Calculated properties

Compound  Space group  System  Functional  Remark  Result
monoclinic ZrO2  P21/c  C on O's site next to Hf on Zr's site, charge -1, spin 1/2, on the O site with 4 Zr at a mean 2.21 Å, about C1 symmetry, nucleus: O with 1 Hf at 2.15 Å and 3 Zr at 2.19 to 2.26 Å, 2.69 Å from the atom with the most spin  hybrid DFT (HSE06)  this charge is never the stable one  isotropic ¹⁷O HFCC -9.08 MHz; ¹⁷O anisotropic hfi parameter (A∥ − a)/2 -4.94 MHz; ¹⁷O quadrupole coupling constant -0.69 MHz; quadrupole asymmetry parameter 0.54; atomic spin population (Voronoi partitioning) 0.031 electrons; PAW-sphere s spin population of the atom 0.001 electrons
C5H5N on a pristine NiO(100) surface  -  coverage 0.73 per nm², intact  r²SCAN+rVV10  no Hubbard U  shortest interfacial N-Ni bond, adsorbate N to substrate Ni 2.04 Å
Al(dmap)I2* → AlI2* + dmap* step on the aluminum-terminated Ni2Al3(10-11) surface  -  dmap: 1-dimethylamino-2-propoxide  harmonic transition-state theory on RPBE//rev-vdW-DF2  the barrier may be far too high, as the path may not begin at the reactant's lowest pose; DFT didn't follow the whole path; further bonds break past the saddle  log10 of the forward rate constant in s⁻¹ at 200 °C 8.7; log10 of the forward rate constant in s⁻¹ at 300 °C 9.6; log10 of the forward rate constant in s⁻¹ at 400 °C 10.2; lg(k_rev/s⁻¹) at 300 °C, site-normalised, unit coverages 3.5; log10 of the reaction probability per gas-surface collision at 300 °C -5.2
wurtzite AlN with Mg on 6.25% of the cation sites and W on 2.08% of the cation sites  -  stress-free, one quasi-random Al44Mg3WN48 cell, uniform polarization reversal through the layered hexagonal structure  DFT (LDA)  the same calculation in r2SCAN+rVV10 missed its lab check; real films switch at far lower fields  intrinsic coercive field from the maximum slope of the switching path, forward 21.8 MV/cm; ideal coercive field from the steepest point of the switching energy profile, backward 23.0 MV/cm
an O vacancy near the interface of orthorhombic Hf0.5Zr0.5O2(100) on amorphous Al2O3  -  2.1 Å into the orthorhombic Hf0.5Zr0.5O2 from interface 1, at a site bonded to 2 Hf + 1 Zr  TASK  one site in one model; the same calculation in HSE06 missed its lab check  U_eff = E(q+1) + E(q−1) − 2E(q) at q = +1 0.33 eV; U_eff = E(q+1) + E(q−1) − 2E(q) at q = 0 0.91 eV; U_eff = E(q+1) + E(q−1) − 2E(q) at q = -1 -0.30 eV
C on Ga's site with added H near the interface of Al2O3 on GaN(0001)  -  3.3 Å into the GaN from interface 1, the Ga face, (0001), of GaN against Al2O3  DFT (r2SCAN)  one site in one model; the passivant doesn't stay bonded at the defect; includes a wider rearrangement of the stack; involves a charge at which the stack's own anions bond to each other; the same calculation in HSE06 missed its lab check  Fermi level position above the GaN VBM where the stable charge state changes between +4 and +2 0.18 eV
alpha-Al2O3  R-3c, rhombohedral  Hf-vacancy pair (Hf_{Al}–Va_{O}), charge +1  DFT (r2SCAN)  the vacancy's electrons may be shared out unevenly  Bader effective charge of an individual O atom at a distance of 2.2 Å from the defect center -1.58 e; Bader effective charge of an individual O atom at a distance of 2.3 Å from the defect center -1.58 e; Bader effective charge of an individual Al atom at a distance of 2.3 Å from the defect center 2.45 e; Bader effective charge of an individual Al atom at a distance of 2.4 Å from the defect center 2.31 e; average partial charge from Bader analysis of 2 oxygen atoms 2.4 Å away from the defect center -1.54 e; Bader effective charge of an individual Al atom at a distance of 2.6 Å from the defect center 2.45 e
amorphous HfO2 on amorphous In3GaZn2O8  -  Ga atom (bonded to 4 O at 1.85 to 1.87 Å; 3.8 Å from the defect's centre; 3.6 Å into the amorphous In3GaZn2O8 from the interface) at an O vacancy with added 2 H (charge +2; 1.3 Å into the amorphous In3GaZn2O8 from the interface) in a stack  PBEsol ΔSCF on HSE06 geometries  atoms' shifts narrowly missed their lab check; one small model of the interface  ΔBE (Ga 2p, same atom, with defect minus without) 0.59 eV; Ga 2p ΔBE, initial-state part (with defect minus without, same atom) 0.70 eV; core-hole screening contribution to the Ga 2p shift with respect to the same atom in the absence of the defect -0.11 eV
4H-SiC  -  O-Ti pair (O_{C}–Ti_{Si}), 4H polytype, charge +1, spin 1/2, on the hexagonal site of C and the quasi-cubic site of Si, about Cs symmetry, nucleus: C with 3 Si at 1.83 to 1.85 Å and 1 Ti at 2.00 Å, 2.0 Å from the atom with the most spin, mean of 2 alike  hybrid DFT (HSE06)  -  ¹³C Fermi contact term a -10.7 MHz; dipolar ¹³C hyperfine coupling constant T (A∥ = a_iso + 2T) 0.61 MHz; atomic spin population (Voronoi partitioning) -0.005 electrons; PAW-sphere s spin population of the atom -0.002 electrons; integrated p spin density inside the atomic PAW sphere -0.013 electrons
clean AlN(10-10)  -  C atom (bonded to O and Co) of intact adsorbed CoCp(CO)2, coverage 1.08 per nm²  r²SCAN ΔSCF on r²SCAN+rVV10 geometries  not checked against measurements; less sure, as electrons probably drifted into a level that the hole pulls down  core-level C 1s binding-energy shift (relative to C bonded to O and Co in gaseous CoCp(CO)2) -0.87 eV; final-state (screening) part of the C 1s shift (relative to C bonded to O and Co in gaseous CoCp(CO)2) -1.88 eV
an As vacancy with added H near the interface of Al2O3 on cation-terminated In0.5Ga0.5As(001)  -  4.9 Å into the In0.5Ga0.5As from interface 1, the upper cation-terminated (001) face of In0.5Ga0.5As against Al2O3  hybrid DFT (HSE06)  one site in one model  total spin moment in charge state +2 0.00 μB; shortest bond length of the H atom, to Ga, charge state +2 1.599 Å; IAO charge of the H atom, charge state +2 -0.14 e
ZrSi2  Cmcm, orthorhombic  freestanding 1.91-nm-thick (110)-oriented thin film, 32 atomic layers, both faces Si-terminated and cut 0.37 Å above the next Si layer  DFT (r2SCAN)  this method missed its lab check on elements' work functions  work function 4.99 eV
reaction N2H4* → 2 NH2* on Rh(211) precovered with 1.7 hfac per nm²  -  1.78 nm² cell, hfac: hexafluoroacetylacetonate  harmonic transition-state theory on RPBE//rev-vdW-DF2  the layer rearranges into a higher form than its reference, and a lower one may exist; the layer has a lower arrangement that the search missed; the search may have missed a lower arrangement of the layer  log10 of the forward rate constant in s⁻¹ at 200 °C 13.0; log10 of the forward rate constant in s⁻¹ at 300 °C 13.1; log10 of the forward rate constant in s⁻¹ at 400 °C 13.1
a-InGaZnO (In:Ga:Zn = 3:2:1)  -  Zn atom (bonded to 4 O; 3.70 Å from the defect) at interstitial H (charge -1; as H on metal; nearest metals In at 1.8 Å, Ga at 2.5 Å, Zn at 2.7 Å, In at 3.0 Å and Ga at 3.1 Å)  HSE06 on r²SCAN geometries  such values missed their lab check; a learned potential made the glass; usually not the lowest form at this charge  C_Q (e²qQ/h) of ⁶⁷Zn 31.6 MHz
fluorinated monoclinic HfO2(001), with 7.6 bridging F per nm²  -  F atom (bonded to Hf of the surface) of reacted SiF4 (split into F3Si (on Hf and O) and F (on Hf)), coverage 0.95 per nm²  r²SCAN ΔSCF on r²SCAN+rVV10 geometries  not checked against measurements; one of several forms of this termination; the surface is metastable, as it has a lower form; other products may be lower  F 1s binding energy shift relative to F bonded to Si in gas-phase SiF4 -4.68 eV; F 1s CLS in the initial-state approximation, relative to F bonded to Si in isolated SiF4 molecules -2.00 eV; final-state effect on the F 1s core-electron binding energy shift from F bonded to Si in gaseous SiF4 -2.68 eV
ML SnTe (structure type: SnS)  -  at +2% strain along the zigzag axis with the other axis held, relaxed from a polar start  DFT (LDA)  not checked against measurements; it has no polar well  lattice parameter in the armchair direction 4.436 Å; unit-cell length along the zig-zag direction 4.525 Å; distance between the top and bottom atomic planes 3.09 Å; metal off-centring along the armchair axis 0.010 Å; armchair component of the 2D stress (tension taken as positive) 0.54 N/m; zigzag-direction 2D stress (positive in tension) 0.98 N/m
aqueous-phase Si–O bond scission by HF + H3O⁺ in the SiO2 model cluster Si(OH)3-OSi(OSiH3)3  -  3 further explicit waters, etchant at 1 mol/L, its parts already together, associative path  r²SCAN-D4/SMD//B3LYP-D4  this method missed its lab check  G_rel of the reactant complex (RC) at 25 °C, with the infinitely separated reactants set to zero 27.8 kJ/mol; activation free energy ΔG‡ from the isolated reactants to TS1 at 25 °C (H transfer with formation of the Si-F bond) 58.4 kJ/mol; Gibbs free energy of the first intermediate (adduct) relative to the separated reactants at 25 °C 31.6 kJ/mol; relative Gibbs energy of the adduct INT2 (25 °C, separated reactants as zero) 36.4 kJ/mol; Gibbs free energy of TS3 (Si-O bond cleavage) relative to the separated reactants at 25 °C 42.3 kJ/mol; product-complex free energy at 25 °C, referenced to the free reactants 26.0 kJ/mol
α-cristobalite SiO2(101) with 4.9 single silanols per nm²  -  band of the symmetric N-C stretch of CH3 bonded to N (2 modes per cell) at the reacting site before the step O-Hf(C5H5)(NMe2)2* → O-HfH(C5H5)(NMe2)* + MeN=CH2 (earlier: HfCp(NMe2)3 binds at O-H and loses NMe2 as HNMe2), 1.6 nm² cell  r²SCAN+rVV10  such values missed their lab check in r2SCAN+rVV10  lowest harmonic frequency in the band 937 cm^-1; ν̃_harm of the band's highest-wavenumber component 963 cm^-1; harmonic vibrational wavenumber for light polarised along the surface normal 938 cm^-1; ω_harm (E ∥ surface) 948 cm^-1
Hf(CH3OH)(MeCp)2(NH2) adsorbed on Hf/N-terminated HfN(100)  -  -  rev-vdW-DF2  some starts fell apart, so it may be short-lived  nearest-neighbour Hf_ads–N_surf distance 2.27 Å; shortest Hf-Hf bond length at the adsorbate/surface interface 3.23 Å; nearest-neighbour C_ads–Hf_surf distance 2.58 Å; nearest-neighbour H_ads–Hf_surf distance 2.31 Å; nearest-neighbour O_ads–Hf_surf distance 2.41 Å; nearest-neighbour N_ads–Hf_surf distance 2.25 Å
antipolar orthorhombic (Pbca) HfO2 co-doped with 6.25 cat.% Ba and 12.5 cat.% Ta  -  stress-free, one quasi-random Hf26Ta4Ba2O64 cell  DFT (r2SCAN)  not checked against measurements  energy referenced to the polar Pca21 structure -15.8 meV per formula unit
a-InGaZnO (In:Ga:Zn = 3:1:2)  -  O atom (bonded to 2 In and 1 Ga; 2.68 Å from the defect) at an O vacancy with one H 2.0 Å away (charge -1; as H on metal; the missing O was bonded to 3 In; the metals nearest to the vacant site are In at 1.7 Å, In at 1.7 Å, In at 2.2 Å, Ga at 3.6 Å and Ga at 3.6 Å)  DFT (r2SCAN)  such values missed their lab check; a learned potential made the glass; metals trap two of the electrons, and in HSE06 such forms are almost never as stable as charge +1  electric quadrupole coupling constant C_Q of the O-17 nucleus 4.35 MHz; η (EFG) 0.81
short-circuited CoSi2(001)/ZrO2(001)/CoSi2(001) capacitor with a ferroelectric Pca2_1 film and Co-terminated electrodes  -  8 cation planes thick, fluorite-type CoSi2 strained to fit the film, abrupt single-domain model, polarization counted from cubic fluorite  RPBE on r²SCAN+rVV10 geometries  the same calculation in r2SCAN+rVV10 missed its lab check; includes any change in the interface's bonding  n-type SBH difference between polarization states (away from minus toward the electrode) -1.44 eV
amorphous In2O3  -  O atom (bonded to 4 In; 3.54 Å from the defect) at interstitial H (charge +1; as a hydroxyl; nearest metals In at 2.5 Å, In at 2.6 Å, In at 2.7 Å, In at 2.8 Å and In at 3.0 Å)  LAK on r²SCAN geometries  such values missed their lab check; a learned potential made the glass  electric quadrupole coupling constant C_Q of the O-17 nucleus -1.60 MHz
a single S adatom on monolayer 1T-ZrS2  -  -  r²SCAN+rVV10  -  nearest-neighbour distance to S at the preferred adsorption site 2.07 Å; zad − z_top(clean) at the lowest-energy site 0.66 Å; Bader partial charge at the energetically preferred site -0.52 e; abs(ms) of the adatom from Hirshfeld partitioning, lowest-energy adsorption site 0.00 μB
scandium- and molybdenum-codoped HfO2, space group Pbcn (No. 60), cation-site fractions 6.25% Sc and 3.12% Mo  -  stress-free, one quasi-random Hf29Sc2MoO64 cell  r²SCAN+rVV10  -  unit-cell volume per cation site 36.29 Å3
GaAl7N8  Cm, monoclinic  Li interstitial, an ordered alloy, with the pure elements as reservoirs  hybrid DFT (HSE06)  a lower state may be missing; not checked against measurements  defect formation energy E^f for a mid-gap Fermi level 1.14 eV; favoured charge state with the Fermi energy at the middle of the band gap 1 e; formation energy E_f of the defect with charge +1 for a Fermi level at the top of the valence band -1.47 eV
hexagonal La2O3  P-3m1  Al on La's site next to Sr on La's site, charge 0, spin 1/2, about C1 symmetry, nucleus: O with 1 Al at 1.79 Å and 3 La at 2.49 to 3.24 Å, 2.74 Å from the atom with the most spin  r²SCAN on HSE06 geometries  a lower, rearranged state exists; in a test radical the isotropic part was over 25% off the all-electron value  isotropic ¹⁷O HFCC -25.5 MHz; ¹⁷O anisotropic hfi parameter (A∥ − a)/2 -23.8 MHz
gaseous Y(NMe2)2(OH)  -  name: bis(dimethylamido)(hydroxo)yttrium  binary-encounter-Bethe (BEB) theory on Hartree-Fock orbitals with an ωB97M-V threshold  not checked against measurements  electron-impact total ionization cross section (TICS) at 50 eV 20.6 Å²; electron-impact total ionization cross section (TICS) at 70 eV 22.0 Å²; electron-impact total ionization cross section (TICS) at 100 eV 21.6 Å²; electron-impact total ionization cross section (TICS) at 200 eV 17.3 Å²; electron-impact total ionization cross section (TICS) at 500 eV 10.3 Å²; electron-impact total ionization cross section (TICS) at 1000 eV 6.24 Å²
HCOO adsorbed on ethylbenzene-precovered Mo(321) (1.2 PhEt/nm²)  -  1.67 nm² cell, PhEt: ethylbenzene  rev-vdW-DF2  this method missed its lab check on clean surfaces  ΔEf (vs. H2O(g), CH4(g), H2(g)) -0.43 eV
initially clean Al(110) with 4.4 Cl atoms added per nm²  -  recoil ejection of Al from the surface, kick along the outward normal to the Al atom, which has 7 Al-Al and 2 Al-Cl bonds to the surface and lies 2.12 Å below the highest atom, 0.90 nm² cell at 0 K  RPBE on r²SCAN geometries  the same calculation in r2SCAN missed its lab check on differences between elements' cohesive energies  energy required to fully detach neutral Al without re-optimisation of any atomic positions 3.50 eV
bare W(110)  -  C atom (bonded to 3 H and C; one of 4 alike) of intact adsorbed Hf(NEtMe)4, coverage 0.67 per nm²  r²SCAN ΔSCF on r²SCAN+rVV10 geometries  not checked against measurements  initial-state part of the C 1s shift (relative to C bonded to 3 H and C in gaseous Hf(NEtMe)4, after adding the adsorbate-free surface's work function) 1.83 eV
amorphous Ga-Zn oxide (Ga:Zn = 1:2)  -  O atom (bonded to 4 Zn; 3.28 Å from the defect) at an O vacancy holding one H (charge -1; as H on metal; the missing O was bonded to 1 Ga and 2 Zn; nearest metals Zn at 1.5 Å, Ga at 1.6 Å, Zn at 1.9 Å, Ga at 3.2 Å and Zn at 3.2 Å)  DFT (r2SCAN)  such values missed their lab check; a learned potential made the glass; metals trap two of the electrons, and in HSE06 such forms are almost never as stable as charge +1  electric quadrupole coupling constant C_Q of the O-17 nucleus 0.99 MHz; η (EFG) 0.06